Calculated properties

compound	case	method	remark	result
SnS-structured monolayer GeS	at -2% strain along the armchair axis with the other axis held, relaxed from a polar start	r2SCAN+rVV10	not checked against measurements	VBM at Γ relative to the vacuum level above -5.268 eV; E_CBM at Γ w.r.t. the vacuum above the top surface -3.390 eV
parallel-stacked bilayer GaSe in the AbbA BccB configuration	sites lettered from the bottom, anions in capitals	HSE06 on r2SCAN+rVV10 geometries	not checked against measurements	VBM energy at 0.14 of the way from Γ to K, with the vacuum level above the slab set to zero -5.987 eV; layer 1 contribution to the VBM (layers counted from the bottom) 49 %; layer 2 contribution to the VBM (layers counted from the bottom) 51 %; E_CBM at Γ w.r.t. the vacuum above the top surface -3.523 eV; proportion of the conduction-band-edge state localised in layer 1 from the bottom 50 %; proportion of the conduction-band-edge state localised in layer 2 from the bottom 50 %
bilayer of WSSe (S-W-Se from the bottom) on MoSSe (S-Mo-Se from the bottom) in AbA BcB stacking	sites lettered from the bottom, anions in capitals, strained to a common lattice	optB86b-vdW	not checked against measurements	VBM relative to the vacuum level above -4.671 eV; CBM vs. vacuum (top surface) -3.514 eV
3-layer stack of MoSi2N4 in AbBcBbA BcCaCcB CbBaBbC stacking	sites lettered from the bottom, anions in capitals	HSE06 on r2SCAN+rVV10 geometries	not checked against measurements	VBM at Γ relative to the vacuum level above -5.735 eV; layer 1 contribution to the VBM (layers counted from the bottom) 87 %; layer 2 contribution to the VBM (layers counted from the bottom) 12 %; layer 3 contribution to the VBM (layers counted from the bottom) 1 %; E_CBM at K w.r.t. the vacuum above the top surface -3.493 eV; proportion of the conduction-band-edge state localised in layer 1 from the bottom 0.00 %
an SnS-type monolayer of SnS	at -2% biaxial strain, relaxed from a polar start	DFT-PBEsol	not checked against measurements; it has no polar well	VBM relative to the vacuum level above -4.400 eV; CBM vs. vacuum (top surface) -3.265 eV
stack of MoS2, MoS2 and WS2 (bottom to top) in AbA BcB AbA stacking	sites lettered from the bottom, anions in capitals, strained to a common lattice	DFT (LDA)	not checked against measurements	VBM relative to the vacuum level above -5.372 eV; CBM vs. vacuum (top surface) -4.392 eV
2L WS2 (3R, AbA/BcB)	under a vertical pressure of 8 GPa, sites lettered from the bottom, anions in capitals	rev-vdW-DF2 with spin-orbit coupling	not checked against measurements	VBM at Γ relative to the vacuum level above -5.194 eV; layer 1 contribution to the VBM (layers counted from the bottom) 45 %; layer 2 contribution to the VBM (layers counted from the bottom) 55 %; E_CBM at K w.r.t. the vacuum above the top surface -4.348 eV; proportion of the conduction-band-edge state localised in layer 1 from the bottom 100 %; proportion of the conduction-band-edge state localised in layer 2 from the bottom 0.00 %
parallel-stacked bilayer InSe in the AbbA BccB configuration	at -2% biaxial strain, sites lettered from the bottom, anions in capitals	rev-vdW-DF2	not checked against measurements	VBM relative to the vacuum level above -5.952 eV; CBM vs. vacuum (top surface) -4.686 eV